Simulation summary

Crystal, Symmetry, Case, Functional, Remark, Result
alpha-quartz SiO2, P3221, "Ge on Si's site next to P on Si's site, charge 0, spin 1/2, about C1 symmetry, nucleus: O with 1 Si at 1.60 Å and 1 Ge at 1.78 Å, 1.78 Å from the atom with the most spin, the lower in isotropic coupling's size of 2 such", r2SCAN on HSE06 geometries, this charge is never the stable one; in a test radical the isotropic part was over 25% off the all-electron value, ¹⁷O hyperfine coupling (A_xx + A_yy + A_zz)/3 -67.4 MHz; electron–nuclear dipolar coupling constant T for ¹⁷O (A∥ = A_iso + 2T) -7.66 MHz
isolated Ti⁰–Ir⁰ atom pair, -, "lowest state found, classical two-body scattering using the repulsive portion of V(R), COM collision energy", scalar-relativistic MP2, "not checked against measurements; far from CCSD(T), as second order isn't enough", elastic momentum-transfer cross section Q_m at 100 eV 3.92 Å²; elastic momentum-transfer cross section Q_m at 300 eV 2.62 Å²; elastic momentum-transfer cross section Q_m at 1000 eV 1.52 Å²; elastic momentum-transfer cross section Q_m at 3000 eV 0.824 Å²
gas-phase dissociative electron attachment e⁻ + Si(iBu)Cl2 → Si(iBu)Cl⁻ + Cl, -, -, ωB97M-V//ωB97X-D3(BJ), not checked against measurements, minimum energy thermochemically required for the reaction at 0 K 2.47 eV
H-terminated Si(111) (one H per surface Si atom), -, "band of the N-C stretch of CH2 bonded to C and N (mixed with the N-C stretch of CH3 bonded to N; skeletal bend at Hf bonded to three N and Si; 3 modes per cell) at the reacting site after the step Si-H* + Hf(NEtMe)4 → Si-Hf(NEtMe)3* + HNEtMe, supercell cross-section 1.2 nm²", rev-vdW-DF2, the product may have lower forms, average length of the bonds undergoing the stretching vibration 1.460 Å
5-layer stack of WS2 in AbA CaC AbA CaC AcA stacking, -, "site letters run upward through the stack, cations lowercase and anions uppercase", optB86b-vdW, not checked against measurements, VBM relative to the vacuum level above -5.301 eV; vacuum-aligned CBM (top-side vacuum reference) -4.198 eV
amorphous ternary oxide containing gallium and zinc in a mole ratio of 1 to 2, -, "O atom (bonded to 4 Zn; 3.27 Å from the defect) at an O vacancy (charge 0; the missing O was bonded to 2 Ga and 1 Zn; nearest metals Ga at 1.5 Å, Ga at 1.6 Å, Zn at 2.0 Å, Zn at 2.7 Å and Zn at 3.6 Å)", r2SCAN, such values missed their lab check; a learned potential made the glass, ¹⁷O NMR quadrupolar coupling parameter C_Q 3.89 MHz; electric-field-gradient (EFG) asymmetry η 0.32
Ruddlesden-Popper Sr3Ti2O7 with 1 La for Sr and 1 Al for Ti in 2 formula units, -, "lowest arrangement found, stress-free, space group Amm2, the ideal Ruddlesden-Popper cell's axes a ≤ b", r2SCAN+rVV10, not checked against measurements, lattice parameter a 3.856 Å; unit-cell dimension b 3.856 Å; cell length c 20.232 Å; V/Z 150.45 Å³; mean interoctahedral B–X–B bond angle 179.0 °; largest cell-angle deviation Δθ_max from 90° 0.1 °
gaseous MoMeCl⁻, -, "sextet, anion of: chloro(methyl)molybdenum", PBE0-D3(BJ)//ωB97X-D3(BJ), -, electronic energy of the S = 3/2 state relative to the S = 5/2 state 0.76 eV
the gas-phase dissociative electron attachment e⁻ + TaCl2(NH2) → TaCl(NH2) + Cl⁻, -, -, PBE0-D3(BJ)//ωB97X-D3(BJ), not checked against measurements; a ground state's spin is unsure, minimum energy thermochemically required for the reaction at 0 K 1.43 eV
gas-phase reaction Ta(NtBu)(OiPr)3 → Ta(NtBu)H(OiPr)2 + Me2CO, -, -, PBE0-D3(BJ), not checked against measurements, "enthalpy of reaction at 298 K 200.8 kJ mol⁻¹; reaction entropy change at 298 K, 1 bar 208 J/(mol K)"
α-Al2O3, "R-3c, rhombohedral", Ba-for-Al substitution, DD-RSH-CAM, -, "Ba–O nearest-neighbour bond length for charge 0 2.19 Å; Ba off-site displacement, q = 0 0.59 Å; Ba–O nearest-neighbour bond length for charge -1 2.21 Å; Ba off-site displacement, q = -1 0.59 Å"
AlEt3 adsorbed on bare rutile SnO2(110), -, "coverage 0.78 per nm², intact", r2SCAN+rVV10, "not checked against measurements; the gap nearly closes, so it's sensitive to the cell and method; depends on the slab's thickness; counts from the monomer, though the vapour can be largely dimers; at best metastable, as a reacted form is lower in r2SCAN+rVV10", E_ads (negative for stable adsorption) -2.46 eV